| formula | symmetry | functional | result |
|---|---|---|---|
| Pd₂IrMg₃Y₃ | No. 189 | r2SCAN | imaginary dielectric function ε2 (interband only) at 0.5 eV 76; imaginary dielectric function ε2 (interband only) at 0.75 eV 47; imaginary dielectric function ε2 (interband only) at 1 eV 40; imaginary dielectric function ε2 (interband only) at 1.25 eV 30; imaginary dielectric function ε2 (interband only) at 1.5 eV 21; imaginary dielectric function ε2 (interband only) at 2 eV 14 |
| MgAgCsTe₂ | No. 119 | r2SCAN+rVV10 | E above hull 0.0 meV atom⁻¹; energy of cohesion 3.10 eV/atom; ρ 5.26 g/cm3; heat of formation with spin-orbit effects included -0.938 eV/atom |
| CsGaAl2I8 | R-3 | r2SCAN+rVV10 | 5p-projected electron count per Cs site in the occupied bands 6.0; occupied Cs 5p band centre relative to the VBM -7.75 eV; 4s-projected electron count per Ga site in the occupied bands 2.0; occupied Ga 4s band centre relative to the VBM -3.19 eV; 4p-projected electron count per Ga site in the occupied bands 1.1; 3p-projected electron count per Al site in the occupied bands 1.8 |
| YOs4P12 | Im-3 | r2SCAN | Y-4d N(EF) per eV per Y atom 0.086; Os-5d N(EF) per eV per Os atom 0.31; P-3p N(EF) per eV per P atom 0.23 |